Calculated properties

When Pb4SSe2Te [Pmm2] (ε_biax = -1.5% in the (001) plane) is calculated with rev-vdW-DF2 (remark: doubtful: the gap is so narrow that the bands may be inverted), the electron effective mass m* is 0.59 mₑ.
We ran SevenNet-l3i5 (machine-learned potential) on MgPt [P213] (-1.5% biaxial strain in the (001) plane) and found that its energy relative to the unstrained structure is 1.986 meV atom⁻¹ and its direction-averaged in-plane stress σ_ip (positive for tension) is -1.197 GPa.
When MnCo4 [R-3m] is calculated with PBEsol (remark: doubtful), the net magnetization is 0.74 μB/atom.
We ran PBE+U on FeMnCO4 [Pnma] and found that its heat of formation is -1.80 eV atom⁻¹.
We ran TPSS on the K-Na-Ga compound KNa3Ga6 [I4mm] (pressurized to 4.5 GPa) and found that its density of electronic states g(E) within roughly 0.2 eV on either side of the Fermi level is 0.051 states/eV per atom.
When a nanosheet of VOBr is calculated with PBEsol, the density of electronic states g(E) within roughly 0.2 eV on either side of the Fermi level is 0.784 states/eV per atom, the spin polarisation near the Fermi level is 99.68 % and the max. atomic spin moment m_s is 1.855 Bohr magnetons.
We ran r2SCAN on the Zn-Al compound ZnAl [Pm-3m] (in the ZnRh lattice) and found that its density of electronic states g(E) within roughly 0.2 eV on either side of the Fermi level is 0.298 states/eV per atom, its average Fermi velocity is 16.74 10⁵ m/s, its second-order elastic constant C11 is 105.2 GPa, its second-order elastic constant C12 is 163.7 GPa and its second-order elastic constant C44 is 60.64 GPa.
When Ga2B3N4P [R3m] is calculated with PET-OMat-S (machine-learned potential) (remark: doubtful: it includes the strain energy of another functional's geometry), the heat of formation is -0.51 eV atom⁻¹.